First-principles data

Crystal & Symmetry & System & Functional & Remark & Result \\
\hline
low-density amorphous InGaZnO$_4$ (5.24 g/cm³) & - & Zn atom (bonded to 4 O; 2.61 Å from the defect) at interstitial H (charge -1; as H on metal; nearest metals Zn at 1.6 Å, Zn at 2.6 Å, Ga at 2.7 Å, Zn at 3.1 Å and In at 3.1 Å) & HSE06 on r2SCAN geometries & such values missed their lab check; a learned potential made the glass; usually not the lowest form at this charge; the sign means little, as η is near 1 & ⁶⁷Zn quadrupole coupling constant (C_Q) 17.7 MHz \\
low-density amorphous SiO$_2$ & - & one Cl2 molecule, passing through a ring of 9 Si and 9 O at one periodic cell's bottleneck, centred 2.3 Å from the nearest atom of the undisturbed structure, closest contact 2.68 Å between Cl of the gas and O of the glass & transition-state theory on r2SCAN+rVV10 & not checked against measurements; the glass is a bond-switching model; uncertain by an order of magnitude or more; a real film may be far more permeable & base-10 logarithm of the gas permeability of that cell in mol/(m·s·Pa) at 200 °C in the dilute limit -24.9; base-10 logarithm of the gas permeability of that cell in mol/(m·s·Pa) at 400 °C in the dilute limit -22.2; base-10 logarithm of the gas permeability of that cell in mol/(m·s·Pa) at 900 °C in the dilute limit -19.2 \\
β-Ga$_2$O$_3$ & C2/m, #12 & substitutional Na on the Ga site, defect of charge -2 on the octahedral gallium site, ignoring scattering by free electrons and holes, mean over crystal directions & PBEsol (partly with r2SCAN force constants) + T-matrix and Boltzmann transport & the same calculation in r2SCAN missed its lab check on dopants that give free carriers; the defect's scattering is probably a little low & κ$_L$ at 300 K with 1 × 10¹⁷ defects/cm³ 17.0 W/(m·K); κ$_{lat}$(300 K) at a defect concentration of 1×10¹⁸ cm⁻³ 16.9 W/(m·K); lattice heat conductivity for 1 × 10¹⁹ defects per cubic centimeter at 300 K 16.7 W/(m·K); lattice contribution to the thermal conductivity at 300 K with 1 × 10²⁰ defects per cm³ 15.0 W/(m·K); κ$_{ph}$ (T = 300 K, n$_{def}$ = 1 × 10²¹ cm⁻³) 9.22 W/(m·K) \\
gaseous WI5⁻ & - & triplet, anion of: tungsten pentaiodide & r2SCAN-D4//ωB97X-D3(BJ) & the singlet is spin-contaminated, so the true gap is probably about twice this & electronic energy of the singlet state with respect to the triplet state 0.32 eV \\